First-principles data

compound, symmetry, functional, remark, alloy formation enthalpy from the R-3m parent compounds PbMgSe2 and SnMgSe2 [meV/atom]
SnPb2Mg3Se6, C2/m, DFT-PBEsol, doubtful: it includes the strain energy of another functional's geometry, 0.640